First-principles data

YRh2Zn3 [Cmcm] | DFT (r2SCAN) | nearest neighbours (Rh–Zn) 2.51 Å | nearest neighbours (Y–Rh) 2.94 Å
CuAmOTe [P4/nmm] | DFT (r2SCAN) | nearest neighbours (Am–O) 2.34 Å | nearest neighbours (Cu–Te) 2.63 Å
RbCaVS4 [P21/m] | r²SCAN+rVV10 | nearest neighbours (V–S) 2.12 Å | nearest neighbours (Ca–S) 2.84 Å | nearest neighbours (Rb–S) 3.29 Å
Rb2SrPbBr6 [P21/c] | r²SCAN+rVV10 | nearest neighbours (Pb–Br) 3.00 Å | nearest neighbours (Sr–Br) 3.00 Å | nearest neighbours (Rb–Br) 3.39 Å
K2Ge2Se5 [P21/m] | r²SCAN+rVV10 | nearest neighbours (Ge–Se) 2.28 Å | nearest neighbours (K–Se) 3.15 Å
VMnAs2 [Pmc21] | DFT (r2SCAN) | nearest neighbours (Mn–As) 2.51 Å | nearest neighbours (V–As) 2.53 Å
Sr2LaRh9 [R-3m] | DFT (r2SCAN) | nearest neighbours (Rh–Rh) 2.59 Å | nearest neighbours (La–Rh) 3.09 Å | nearest neighbours (Sr–Rh) 3.13 Å
RbCoC4O4 [C2/c] | DFT (r2SCAN) | nearest neighbours (C–O) 1.15 Å | nearest neighbours (Co–C) 1.73 Å | nearest neighbours (Rb–O) 2.91 Å
CsSbP2S7 [C2] | r²SCAN+rVV10 | nearest neighbours (P–S) 2.02 Å | nearest neighbours (Sb–S) 2.73 Å | nearest neighbours (Cs–S) 3.57 Å
LiPdF6 [R-3] | DFT (r2SCAN) | nearest neighbours (Pd–F) 1.88 Å | nearest neighbours (Li–F) 2.00 Å
Li3PbF7 [Cm] | DFT (r2SCAN) | nearest neighbours (Li–F) 1.88 Å | nearest neighbours (Pb–F) 2.07 Å
C24H8O6 [P21/c] | r²SCAN+rVV10 | nearest neighbours (C–H) 1.08 Å | nearest neighbours (C–O) 1.20 Å | nearest neighbours (C–C) 1.38 Å
MgCd2P2 [P-3m1] | DFT (r2SCAN) | nearest neighbours (Cd–P) 2.61 Å | nearest neighbours (Mg–P) 2.84 Å
SrCa2MoO6 [P21/c] | DFT (r2SCAN) | nearest neighbours (Mo–O) 1.90 Å | nearest neighbours (Ca–O) 2.30 Å | nearest neighbours (Sr–O) 2.38 Å
NpOBr [R-3m] | r²SCAN+rVV10 | nearest neighbours (Np–O) 2.36 Å | nearest neighbours (Np–Br) 3.03 Å
AgIrSbO6 [P-31c] | DFT (r2SCAN) | nearest neighbours (Ir–O) 1.94 Å | nearest neighbours (Sb–O) 2.01 Å | nearest neighbours (Ag–O) 2.35 Å
Ta2V3Mo3 [Immm] | DFT (r2SCAN) | nearest neighbours (V–Mo) 2.57 Å | nearest neighbours (Ta–Mo) 2.72 Å
CsYMgI6 [P312] | r²SCAN+rVV10 | nearest neighbours (Mg–I) 2.93 Å | nearest neighbours (Y–I) 3.02 Å | nearest neighbours (Cs–I) 3.78 Å
CaOBr2 [Cm] | DFT (r2SCAN) | nearest neighbours (O–Br) 1.88 Å | nearest neighbours (Ca–O) 2.37 Å | nearest neighbours (Ca–Br) 2.94 Å
NbPd4 [I4/m] | DFT (r2SCAN) | nearest neighbours (Nb–Pd) 2.75 Å
MgCdBr4 [C2/m] | r²SCAN+rVV10 | nearest neighbours (Mg–Br) 2.68 Å | nearest neighbours (Cd–Br) 2.76 Å
Cr3RuIr4 [Pmma] | DFT (r2SCAN) | nearest neighbours (Cr–Ir) 2.66 Å | nearest neighbours (Cr–Ru) 2.66 Å
C10H8N2O4 [C2/c] | r²SCAN+rVV10 | nearest neighbours (C–H) 1.08 Å | nearest neighbours (C–O) 1.21 Å | nearest neighbours (O–N) 1.23 Å | nearest neighbours (C–C) 1.38 Å | nearest neighbours (C–N) 1.41 Å
Sr3In2Ge2 [Immm] | DFT (r2SCAN) | nearest neighbours (In–Ge) 2.70 Å | nearest neighbours (Sr–Ge) 3.31 Å | nearest neighbours (Sr–In) 3.39 Å